According to HSE06-D3//r²SCAN+rVV10, pyrrole adsorbed on amorphous SiO2 with 4.1 F per nm² (undissociated, 0.69 molecules/nm²) (remark: not checked against measurements; one small patch, and a learned potential made the glass; the surface is metastable, as it has a lower form) has an adsorbate binding energy Eb (more negative = stronger binding) of -0.54 eV. According to RPBE-D3//r²SCAN+rVV10, Co(CO)3(NO)/fluorinated m-HfO2(-111) (18.3 F nm⁻²) (undissociated, 0.76 molecules/nm²) (remark: not checked against measurements; the surface is metastable, as it has a lower form) has an adsorbate binding energy Eb (more negative = stronger binding) of -0.43 eV. According to HSE06-D3//r²SCAN+rVV10, Hf(MeCp)2Me(OMe) adsorbed on Si(100)-(2×1), with one Cl on each dimer atom (undissociated, 0.42 molecules/nm²) (remark: not checked against measurements; at best metastable, as a reacted form is lower in r2SCAN+rVV10) has an adsorbate binding energy Eb (more negative = stronger binding) of -0.66 eV. According to RPBE//rev-vdW-DF2, Mo(N(CH3)2)4 adsorbed on Mo(110) precovered with 11.4 O per nm² (1.75 nm² surface supercell) (remark: the same calculation in rev-vdW-DF2 missed its lab check on clean surfaces; includes a transfer of charge that depends on the cell, and is probably overstated; an adsorbed state may be short-lived; it may split as it lands; the layer has a lower arrangement that the search missed) has an adsorption energy ΔE_ads (exothermic negative) of -0.78 eV. According to RPBE-D3//r²SCAN+rVV10, tBuOH adsorbed on fluorinated α-Al2O3(0001), with 15.3 bridging F per nm² (coverage 0.73 per nm², intact) (remark: not checked against measurements) has an adsorbate binding energy Eb (more negative = stronger binding) of -0.30 eV. According to r²SCAN+rVV10, Hf(NEt2)4 adsorbed on hydroxylated monoclinic ZrO2(-111), with 4.5 bridging OH per nm² (undissociated, 0.56 molecules/nm²) (remark: not checked against measurements; at best metastable, as a reacted form is lower in r2SCAN+rVV10) has an adsorbate binding energy Eb (more negative = stronger binding) of -1.80 eV. According to rev-vdW-DF2//r²SCAN+rVV10, ZnEt2 adsorbed on β-Si3N4(0001) with 6.0 OH and 6.0 NH per nm² (undissociated, 0.67 molecules/nm²) (remark: not checked against measurements; the surface is metastable, as it has a lower form) has an adsorbate binding energy Eb (more negative = stronger binding) of -0.43 eV. According to rev-vdW-DF2//r²SCAN+rVV10, HF on the hydroxylated (001) facet of anatase-phase TiO2 carrying 4.7 terminal OH groups per nm² (undissociated, 0.78 molecules/nm²) (remark: not checked against measurements; the real surface's reconstruction is left out; at best metastable, as a reacted form is lower in r2SCAN+rVV10) has an adsorbate binding energy Eb (more negative = stronger binding) of -0.64 eV. According to rev-vdW-DF2, Ru(acac)2(CO)2 adsorbed on Ru(0001) precovered with 5.7 NH per nm² (1.59 nm² cell, acac: acetylacetonate) (remark: this method missed its lab check on clean surfaces) has an adsorption energy ΔE_ads (exothermic negative) of -2.19 eV and a change in E_ads with respect to the pristine surface (positive = less strongly bound) of 0.69 eV.